Simulation summary

1. CoPt$_{3}$Se$_{8}$ [#166], nanosheet, layer number N = 1: HSE06 density of states within about 0.2 eV of the Fermi level 0.332 states/eV per atom
2. YbPb [#123], (101) surface plane, 8.3 Å slab: HSE06 (remark: doubtful) density of states within about 0.2 eV of the Fermi level 0.320 states/eV per atom
3. La2Ni [C2/m]: HSE06 density of states within about 0.2 eV of the Fermi level 0.924 states/eV per atom
4. MnFe$_{3}$Ni [#107], (110) surface plane, 3.9 Å slab: HSE06 density of states within about 0.2 eV of the Fermi level 0.372 states/eV per atom, spin polarisation near the Fermi level -46.53 %, largest spin moment on one atom 3.661 μB
5. FeCo$_{2}$Ni$_{2}$ [#166], (0001) surface plane, 10.1 Å slab: GGA-PBEsol density of states within about 0.2 eV of the Fermi level 1.287 states/eV per atom, spin polarisation near the Fermi level -70.99 %, largest spin moment on one atom 2.436 μB
6. Fe$_{2}$CoPd$_{3}$ [#123], (110) surface plane, 3.7 Å slab: HSE06 (remark: doubtful: the cells may be in different spin or electronic states, so their differences needn't come from the stated change) density of states within about 0.2 eV of the Fermi level 0.329 states/eV per atom, spin polarisation near the Fermi level -34.08 %, largest spin moment on one atom 3.542 μB
7. PdAu$_{2}$Sn$_{6}$, film with its surfaces parallel to the (100) planes, roughly 10 angstroms thick, using the ordered phase's crystallographic axes, outermost tin atoms replaced by germanium: r²SCAN (remark: doubtful) density of states within about 0.2 eV of the Fermi level 0.493 states/eV per atom
8. Sc$_{2}$SbTe [#123], (110) surface plane, 14.5 Å slab: HSE06 density of states within about 0.2 eV of the Fermi level 0.416 states/eV per atom
9. ScZn$_{2}$ [#194], (10$\bar{1}$0) surface plane, 4.5 Å slab: HSE06 density of states within about 0.2 eV of the Fermi level 0.548 states/eV per atom
10. V2Ru2Ga [Cmcm], (001) surface, 8.3 Å film: LDA density of states within about 0.2 eV of the Fermi level 0.919 states/eV per atom
11. Zr4SnC2Se [P-6m2]: HSE03 density of states within about 0.2 eV of the Fermi level 0.327 states/eV per atom
12. Ag$_{5}$Sn [#12], (010) surface plane, 8.8 Å slab: HISS density of states within about 0.2 eV of the Fermi level 0.188 states/eV per atom
13. Y2Ni3 [Cmce], (110) surface, 6.6 Å film: GGA-PBEsol density of states within about 0.2 eV of the Fermi level 0.775 states/eV per atom
14. cubic palladium diselenide, (001) surface plane, 9.3 Å slab: r²SCAN density of states within about 0.2 eV of the Fermi level 0.412 states/eV per atom
15. TaNb$_{2}$O$_{6}$ [#136], (101) surface plane, 8.6 Å slab: r²SCAN density of states within about 0.2 eV of the Fermi level 0.379 states/eV per atom
16. In$_{5}$Te$_{2}$SeS$_{2}$ [#166], (11$\bar{2}$0) surface plane, 6.2 Å slab: r²SCAN density of states within about 0.2 eV of the Fermi level 0.176 states/eV per atom
17. Hf$_{5}$VRu$_{4}$ [#123], (110) surface plane, 4.5 Å slab: r²SCAN (remark: not the ground state; doubtful) density of states within about 0.2 eV of the Fermi level 0.696 states/eV per atom
18. V$_{9}$Mo$_{2}$ [#12], (110) surface plane, 4.0 Å slab: HISS density of states within about 0.2 eV of the Fermi level 0.624 states/eV per atom
19. LaIrAs$_{2}$ [#166]: GGA-PBEsol (remark: doubtful) density of states within about 0.2 eV of the Fermi level 0.069 states/eV per atom
20. BaCoSi [#129], (100) surface plane, 7.8 Å slab: r²SCAN density of states within about 0.2 eV of the Fermi level 0.625 states/eV per atom, spin polarisation near the Fermi level 5.94 %, largest spin moment on one atom 0.304 μB
21. TiNiGe$_{2}$ [#129], (100) surface plane, 5.5 Å slab: GGA-PBEsol density of states within about 0.2 eV of the Fermi level 0.757 states/eV per atom
22. NiSn2 [Pnma], (100) surface, 10.1 Å film: GGA-PBEsol density of states within about 0.2 eV of the Fermi level 0.668 states/eV per atom
23. Ni$_{4}$Au$_{2}$Sn$_{7}$ [#12], (100) surface plane, 13.2 Å slab: optPBE-vdW density of states within about 0.2 eV of the Fermi level 0.470 states/eV per atom
24. K$_{2}$NaZnF$_{6}$ [#225]: BEEF-vdW density of states within about 0.2 eV of the Fermi level 0.848 states/eV per atom